Simulation summary

Calculations on AlNbO6Pb2 (P4/mmm) (biaxially strained by +1% in the (001) plane) with HSE06@PBE yield a calculated VBM–CBM gap of 2.40 eV.

Calculations on ordered Ge0.1Si0.9 (Cm) (+2% uniaxial strain parallel to [010]) with GFN1-xTB (tight binding) yield a volume of 22.4 Å³ per atom.